First-principles data

crystal  case  theory  remark  result
clean Rh(111)  band of the Si-H stretch of SiH bonded to Cl and two Rh (one mode per cell) at the reacting site before the step SiH2Cl* → SiH2* + Cl* (earlier: SiH2Cl2 dissociates at its bond to Cl), 1.0 nm² supercell  r2SCAN+rVV10  such values missed their lab check in r2SCAN+rVV10  harmonic wavenumber 2195 cm-1; anharmonic wavenumber (Morse estimate) 2113 cm-1; harmonic wavenumber with D in place of H 1580 cm-1
gaseous Ru((CH3)3CNH)Cl3  -  ωB97M-V//ωB97X-D3(BJ)  -  ground-state spin multiplicity 1